Simulation summary

compound, space group, method, DOS within ~0.2 eV of E_F [states/eV per atom]
orthorhombic ordered W0.75Mo0.25, Cmcm, GGA-PBEsol, 0.472